crystal  symmetry  system  theory  work function φ [eV]  experiment
MnNiAl2  P4/mmm  (101) surface plane  r²SCAN  4.28  -
Fe4Pt  I4/m  (101) surface plane  r²SCAN  4.03  -
ErIrIn  P-62m  (10-10) surface plane  r²SCAN  3.38  -
Cr2Ga  I4/mmm  (105) surface plane  r²SCAN  4.38  -
marcasite-type RuP2  Pnnm  (101) surface  r²SCAN  4.97  -
AgAsSe  Pnma  (100) surface plane  r²SCAN  4.69  -
Mn3Al2Ge  Cmmm  (100) surface  r²SCAN  4.45  -
hexagonal MnPtGa  -  (10-12) surface plane  r²SCAN  4.52  -
Ta2NbOs  Fm-3m  (211) surface plane  r²SCAN  3.96  -
TmPd2Sn  Fm-3m  (211) surface plane  r2SCAN+rVV10  3.82  -
HfZr2Rh3  P-3m1  (10-12) surface plane  GGA-PBEsol  3.96  -
Fe5Co  Cmmm  (110) surface plane  r²SCAN  4.21  -
CaCo5P3  Cmcm  (010) surface  r²SCAN  3.98  -
Zr5Sb4  P63/mcm  (11-20) surface  r²SCAN  3.67  -
Fe7Co2  P-3m1  (01-12) surface plane  r²SCAN  4.37  -
rock-salt PaN  -  (100) surface plane  GGA-PBEsol  2.37  -
Co2GeP  P21/c  (010) surface, no spin  r²SCAN  4.86  -
FeGa3  P42/mnm  (111) surface plane, NM calculation  r²SCAN  4.32  -
Pt11In5  P2/m  (001) surface plane  r²SCAN  4.60  -
Sr2ZnSn3  P63/mmc  (10-14) surface  r²SCAN  3.76  -
B11 TiAu  P4/nmm  (001) surface plane  r²SCAN  4.80  -
Ti6PdIn  Pm-3  (111) surface plane  r²SCAN  3.60  -
Sc6MgNi2  Immm  (100) surface plane, NM calculation  r²SCAN  3.01  -
ω-Zr  P6/mmm  (11-22) surface  r²SCAN  3.66  Zr (P63/mmc): work function = 4.09 eV